* Nb3 Pd1 Rh4 (Pmma): r2SCAN formation energy -0.45 eV atom⁻¹
* SrCuSn6 (P4/mmm): r2SCAN formation energy -0.07 eV atom⁻¹
* Np1 Rb2 S4 Tl1 (P2/m): r²SCAN+rVV10 formation energy -1.33 eV atom⁻¹
* HfNb2Pd5Pt4 (I4/mmm): r2SCAN formation energy -0.72 eV atom⁻¹